Calculated properties

## Co3Se4O10Cl2 (C2/m), neutral point defect V_O (site 2 of 3), 38-atom host supercell
r²SCAN results
net spin moment of the cell: 18 μB
largest spin moment on one atom: 2.636 μB

## orthorhombic perovskite CuSeO3, point defect Te_Se, dopant: Te, 25%
mBJ results
net spin moment of the cell: 4 μB
largest spin moment on one atom: 0.792 μB